First-principles data

1. O-deficient site (V_O) with added F close to the a-Al2O3/a-In3GaZn2O8 interface, 2.2 Å into the amorphous Al2O3 from interface 1: HSE06 (remark: one site in one model; a nearby site is lower; a lower state of another sort isn't counted; a lower structure may be missing; not checked against measurements) binding energy (positive if bound) relative to a free F atom (Fermi level at the VBM of amorphous In3GaZn2O8) 3.35 eV, binding energy (positive if bound) relative to a free F atom (Fermi level at mid-gap of amorphous In3GaZn2O8) 4.48 eV, binding energy (positive if bound) relative to a free F atom (Fermi level at the CBM of amorphous In3GaZn2O8) 5.62 eV